1. monoclinic AlO$_{8}$RbSe$_{2}$ (No. 12): HSE06 hybrid DFT theoretical min. direct gap 5.88 eV
2. rhombohedral BBrN$_{2}$Sr$_{2}$ (No. 166): r²SCAN+rVV10 crystallographic density D$_{x}$ 3.80 g/cm^3, energy above the convex hull of competing phases -33 meV per atom, cohesive energy E$_{c}$ 5.18 eV per atom [lab value: BBrN2Sr2 (trigonal): density 3.77 g/cm³ (X-ray density)]
3. cubic CdRh (No. 221): r2SCAN meta-GGA shear modulus μ 55 GPa, E 147 GPa
4. tetragonal Ge$_{2}$InPa$_{2}$ (No. 127): r2SCAN meta-GGA theoretical band gap 0.0 eV
5. KAuI2 (Pnma): HSE06 hybrid DFT theoretical band gap 3.8 eV
6. cubic LaPt$_{3}$S$_{4}$ (No. 223): r2SCAN meta-GGA formation energy -1.1 eV per atom
7. tetragonal Ga$_{3}$Ge$_{7}$Mo$_{2}$Tc$_{3}$ (No. 107): r2SCAN meta-GGA magnetic moment per atom 0.0 μ_B/atom
8. tetragonal MnN$_{4}$Ti$_{3}$ (No. 123): r2SCAN meta-GGA formation energy -1.6 eV per atom